DFT results

Q: What does HSE06 ΔSCF on r2SCAN geometries give for the Al–H complex (Al_Zn–H_i) in zinc-blende ZnS (space group F-43m) (charge 0, atom: S with 1 Al at 2.32 Å and 3 Zn at 2.34 to 2.37 Å, 2.3 Å from the defect) (remark: such values missed their lab check, which had only other elements)?
A: The ΔBE(S 2p) vs. defect-free bulk is 0.08 eV.

Task: estimate the HSE06 ΔSCF on r2SCAN geometries result for the S–F complex (S_C–F_i) in 4H-silicon carbide (4H polytype, charge +1, on the C site with 4 Si at 1.88 to 1.90 Å, atom: S with 4 Si at 2.10 to 2.25 Å and 1 F at 2.23 Å, part of the defect) (remark: such values missed their lab check, which had only other elements).
Answer: S 2p core-level binding energy shift relative to substitutional S on the C site in charge state +2 -0.62 eV